Calculated properties

HfTa5W6(001) slab (Immm), 6.8 Å film | GAM (remark: doubtful: it includes the strain energy of another functional's geometry) | surface energy γ 3.61 J/m²
Sr3Pd3Si (P-1), neutral v_Pd center (next to 3 Si), 28-atom cell | r2SCAN | near-Fermi-level density of states (DOS, window half-width ≈ 0.4 eV) 0.469 states/eV per atom
BiSeBr, neutral Bi vacancy in a sheet, 36-atom cell | PBEsol (remark: doubtful) | valence band maximum below the vacuum level 6.48 eV
Hg2SiTe4 (I-4), Ga_Si center, 1 in 5 | MACE-MPA-0 (machine-learned potential) | substitutional energy -0.70 eV
K2MgH4Cr2O10 (P-1) | RS-DDH | calculated largest E_g near the Fermi energy 6.143 eV | calculated gap between the highest occupied and lowest unoccupied levels 6.143 eV
ZrTiZnGa (I-4m2) | PBEsol | enthalpy of formation -0.41 eV/atom
Ni3InN (Pm-3m), Al substituting for In, 1 in 8 | HSE06 | substitutional energy -0.59 eV
V6Ga2C(101) slab (I4/mmm), 13.2 Å film | HSE06 | calculated E_gap 0.00 eV
Sn4SeS3C4N4F4 (Pm) | HSE06 | calculated E_gap 3.42 eV
HfZrN (P3m1) | PET-OMat-S (machine-learned potential) | enthalpy of formation -1.27 eV/atom
MoAl4 (I4/m), (100) surface, 9.8 Å film | HISS | workfunction 4.71 eV
Ti4Ru5Ga (P4/mmm), Pb_Ga center, 1 in 4 | r2SCAN (remark: doubtful) | substitutional energy 2.21 eV
Ba2Pd3AgIn4 (C222) | r2SCAN | near-Fermi-level density of states (DOS, window half-width ≈ 0.4 eV) 0.556 states/eV per atom
InPbClI2 (Cmcm), sheet, 1 layer | N12-SX | calculated E_gap 2.93 eV
AgCN4H4 (P-1), neutral v_H center (site 3 of 4), 40-atom cell, from the pure elements | HSE06+D3(BJ) (remark: doubtful: it includes the strain energy of another functional's geometry) | E_form 2.00 eV
Ta2W2S7Se (Cm), 2D sheet, 2 layers | MS1 (remark: doubtful) | valence band maximum below the vacuum level 5.79 eV
SnCoGe (F-43m) | optB88-vdW (remark: doubtful: it includes the strain energy of another functional's geometry) | enthalpy of formation 0.09 eV/atom
Nb6Mo6Pb2SiGe (R3) | HSE12 | cell volume per atom 16.6 Å^3/atom
Hf3Ti2W3C4 (P3m1), neutral v_W center (site 3 of 3), 48-atom cell | PBEsol | near-Fermi-level density of states (DOS, window half-width ≈ 0.4 eV) 0.736 states/eV per atom
Ta2CrSe6 (C2/m) | r2SCAN+rVV10 | near-Fermi-level density of states (DOS, window half-width ≈ 0.2 eV) 0.289 states/eV per atom | spin polarisation in the vicinity of the Fermi level -43.89 % | largest single-site spin moment (m_max) 2.934 μB
cubic Laves phase NbCo2, Ag_Co center, 1 in 16 | r2SCAN-L | near-Fermi-level density of states (DOS, window half-width ≈ 0.4 eV) 1.508 states/eV per atom
MgZn5SSe5 (Pm), neutral Mg_Zn center (site 4 of 5), 24-atom cell | MS-PBEl | calculated largest E_g near the Fermi energy 1.993 eV | calculated gap between the highest occupied and lowest unoccupied levels 1.993 eV
PdCoO2 delafossite, Ca_Pd center, 1 in 7 | PET-OMAD-S (machine-learned potential) | substitutional energy -2.83 eV
Fe4PtNi (Pmmm) | PBEsol | Hill-averaged shear modulus G_H 61.23 GPa | Hill-averaged Young's modulus 167.1 GPa | largest single-site spin moment (m_max) 2.686 μB | Poisson's ratio (Hill) 0.365 | longitudinal sound velocity v_l (polycrystalline) 5.104 km s⁻¹ | v_t (polycrystal) 2.356 km s⁻¹